DFT results

[DFT-r2SCAN] In3Al2P3Sb2 (space group Imm2), +1% uniaxial strain along [100], other dimensions held: calculated smallest direct gap = 0.805 eV
[PBEsol+D3(BJ)] Cd1 F6 Li2 Mg1 (space group P4/mmm): calculated smallest direct gap = 4.997 eV
[DFT-r2SCAN] Pb7 Se3 Te4 (space group R-3m), R-3m ordered phase, 14% dissimilar pairs: formation energy = -0.58 eV/atom
[PET-OMat-S (machine-learned potential)] B4 Cr1 Lu1 (space group Cmmm): lowest optical phonon at the zone centre (negative if imaginary) = 140.0 cm⁻¹
[DFT-PBEsol] Co5 Pt4 Ti1 (space group P4/mmm), keeping the TiCo₅Al₄ lattice: density of states within about 0.2 eV of the Fermi level = 1.532 states/eV per atom, spin polarisation near the Fermi level = -56.05 %, largest spin moment on one atom = 1.607 μB
[DFT-HSE06] SrCu2GeS4 (space group P3221), +3% uniaxial strain along [11-20]: lattice constant a = 6.174 Å, lattice constant c = 15.17 Å, density = 4.060 g/cm³, mean distance to the nearest neighbour = 2.357 Å, shortest distance from Sr to its first shell of neighbours = 3.103 Å, longest distance from Sr to its first shell of neighbours = 3.940 Å [measured: unstrained SrCu2GeS4 (trigonal): density 4 g/cm³ (directly measured density)]
[PET-OMat-S (machine-learned potential)] Ge1 Mg2 Se4 (space group Fd-3m), -0.75% equibiaxial strain in (001): energy relative to the unstrained cell = 0.691 meV/atom, mean in-plane stress, positive in tension = -0.644 GPa
[DFT-r2SCAN] TiPtGe (space group P4/nmm), +0.75% biaxial strain in the (001) plane: density of states within about 0.2 eV of the Fermi level = 0.290 states/eV per atom, energy relative to the unstrained cell = 1.203 meV/atom, mean in-plane stress, positive in tension = 1.534 GPa
[DFT-PBEsol] Cu1 Ge2 La2 Ni1 (space group P-6m2), +2% equibiaxial strain in (0001): strain normal to the (0001) plane = -2.613 %
[DFT-PBEsol] Bi2 O2 Se3 Sr2 (space group C2/m), +3% (001) biaxial strain, out-of-plane dimension fixed (remark: doubtful): electron effective mass = 0.30 m_e
[DFT-r2SCAN] Ag3 Al4 Ir6 Rh3 (space group Cm), at 6 gigapascals: volume = 14.2 Å³/atom
[DFT-PBEsol] Ge1 Ni2 Ru3 Si4 (space group Amm2): density of states within about 0.2 eV of the Fermi level = 0.255 states/eV per atom
[DFT-PBEsol] Ca1 Cd1 H1 P1 (space group P6₃mc): volume = 18.4 Å³/atom
[rigid-ion Morse (force field)] ordered Zr₀.₇₅Ti₀.₂₅O₂ (space group I-42m), -0.8% equibiaxial strain in (001): energy relative to the unstrained cell = 2.842 meV/atom, mean in-plane stress, positive in tension = -5.159 GPa
[DFT-HSE06] Ba2 C1 Mo2 O5 (space group P4/mmm): density of states within about 0.2 eV of the Fermi level = 0.199 states/eV per atom, shear modulus (Hill average) = 116.6 GPa, Young's modulus (Hill average) = 289.9 GPa, elastic constant C11 = 376.9 GPa, elastic constant C12 = 122.7 GPa, elastic constant C13 = 99.97 GPa
[SevenNet-l3i5 (machine-learned potential)] Bi2 Hf3 Ru1 Zr3 (space group P-62m): bulk modulus = 107 GPa